Simulation summary

Ca3La2N4 in Cmc21 by DFT (r2SCAN) → magnetization M 0.00 Bohr magnetons per atom
orthorhombic FeTi₃C₄ in Cmmm by DFT (r2SCAN) → theoretical density 5.32 g/cm3, decomposition energy (negative if stable) 227 meV/atom, cohesive energy 6.65 eV/atom, density of states at the Fermi level 0.20 per eV per atom
triclinic FeSrSi₂O₆ in P1̄ by r2SCAN+U → average volume per atom 13.6 Å^3/atom
tetragonal AlMn₂Sc in I4/mmm by DFT (r2SCAN) → theoretical density 4.65 g/cm3, decomposition energy (negative if stable) 88 meV/atom, cohesive energy 3.74 eV/atom, density of states at the Fermi level 0.70 per eV per atom
rhombohedral BiPbTe₃ in R3̄ by r2SCAN+rVV10 → E_form -0.12 eV/atom
trigonal RhSc₃Mn₂Na₄S₁₀ in P3m1 by hybrid DFT (HSE06) → calculated electronic band gap 2.37 eV
monoclinic Al₃MgGeN₅ in P2₁ by DFT (r2SCAN) → E_form -1.26 eV/atom
orthorhombic Al₄CoY in Pmma by DFT (r2SCAN) → E_form -0.51 eV/atom